First-principles data

When the Mg_In defect in ordered In0.5Ga0.5Te [R-3m] (1 in 7) is calculated with SevenNet-0 (machine-learned potential), the substitution energy is -0.93 eV.